When Ca3MgHg4As4 [No. 1] is calculated with MACE-MPA-0 (machine-learned potential), the B_0 is 38 GPa. When a silicon dopant on a bismuth site (Si_Bi) in K2AuBi [No. 63] (substituted fraction x = 1/8) is calculated with r²SCAN+D3(BJ)-ATM, the total spin moment m_s of the cell is 1 μB and the largest on-site spin moment is 0.216 μB. We ran r2SCAN meta-GGA on AlB3PSbAs2 [No. 8] and found that its V/N is 17 Å3/atom. We ran HSE06 hybrid DFT on Zr3Ta3Si2Ge [No. 189] and found that its formation enthalpy is -0.7 eV per atom. When HfTa2SnSe8 [No. 10] is calculated with r²SCAN+rVV10, the V/N is 25 Å3/atom. When Cs4KH5(11-20) surface [No. 166] (thickness t = 4.3 Å) is calculated with DFT-LDA, the surface energy is 0.3 J m-2. We ran TPSS on Ag2SeS3 [No. 9] and found that its orientationally averaged effective hole mass (harmonic average) is 0.896 m₀. We ran PET-MAD-S 1.6 (machine-learned potential) on a neutral zirconium-on-tantalum antisite (Zr_Ta) (site 2 of 2) in ZrTa3C4 [No. 139] (40-atom supercell, referenced to the pure elements) and found that its formation energy is -0.8 eV. We ran r2SCAN meta-GGA on Sr2Pd3 [C2/c] and found that its a-axis length is 5.592 Å, its b-axis length is 10.09 Å and its c is 8.299 Å. When a (110) slab of Co2Pt2NiAl (roughly 8 Å in thickness, outermost Al sites occupied by Cu) is calculated with HSE06 hybrid DFT, the computed bandgap energy is 0.0 eV. We ran SOGGA on an arsenic dopant on a tellurium site (As_Te) (next to 2 Cu) in YCuTe2 [No. 10] (substituted fraction x = 1/16) and found that its computed energy separation between the highest filled and lowest empty states is 0.000 eV. When HfTiNbN3(11-20) surface [No. 156] (thickness t = 9.3 Å) is calculated with HSE06 hybrid DFT (remark: doubtful: it includes the strain energy of another functional's geometry), the surface energy is 2.5 J m-2.